Computed values

| formula | symmetry | system | theory | remark | result |
|---|---|---|---|---|---|
| NiTiHf$_2$Si$_4$ | Pm, #6 | - | r2SCAN | - | electronic density of states near the Fermi level (within about 0.2 eV) 0.477 states/eV per atom |
| tetragonal caesium superoxide | - | - | r2SCAN | - | electronic density of states near the Fermi level (within about 0.2 eV) 2.190 states/eV per atom; mean Fermi speed 0.893 10⁵ m/s |
| MoWN$_2$ | P6$_3$/mmc, #194 | +3% axial strain in the [1$\bar{1}$00] direction | SCAN | - | electronic density of states near the Fermi level (within about 0.2 eV) 0.334 states/eV per atom |
| Ti$_4$HfN$_5$ | I4/m, #87 | - | WC | - | electronic density of states near the Fermi level (within about 0.2 eV) 0.444 states/eV per atom |
| Ni$_3$Pd$_3$GeSi$_2$ | Pm, #6 | +3% axial strain in the [100] direction | PBEsol | - | electronic density of states near the Fermi level (within about 0.2 eV) 0.246 states/eV per atom; strain energy E$_s$ 4.221 meV atom⁻¹; uniaxial stress σ (positive in tension) 3.310 GPa |
| Bi$_2$GaZnHg | P2/m, #10 | - | LDA | - | electronic density of states near the Fermi level (within about 0.2 eV) 0.401 states/eV per atom |
| HfN | Fm-3m | on the lattice of NbN | r²SCAN+rVV10 | - | electronic density of states near the Fermi level (within about 0.2 eV) 0.265 states/eV per atom; mean Fermi speed 12.14 10⁵ m/s |
| ZrSeTe | R3m, #160 | using the MoSeTe cell parameters | PBE+D3(BJ) | - | electronic density of states near the Fermi level (within about 0.2 eV) 0.841 states/eV per atom; mean Fermi speed 3.256 10⁵ m/s |
| fluorite-type CuAl$_2$ | Fm$\bar{3}$m, #225 | - | PBE+D3 | - | electronic density of states near the Fermi level (within about 0.2 eV) 0.273 states/eV per atom; mean Fermi speed 11.83 10⁵ m/s |
| ZnPbSSe | P4/mmm, #123 | under 4 GPa | PBE | - | electronic density of states near the Fermi level (within about 0.2 eV) 0.212 states/eV per atom; mean Fermi speed 7.403 10⁵ m/s |
| ScAuGe | P63mc | at 10 GPa | r2SCAN | doubtful | electronic density of states near the Fermi level (within about 0.2 eV) 0.145 states/eV per atom |
| PtSi$_4$ | P4/nbm, #125 | -4.5% axial strain in the [100] direction | PBE | doubtful: the k-mesh, or the interpolation on it, may be too coarse | electronic density of states near the Fermi level (within about 0.2 eV) 0.302 states/eV per atom |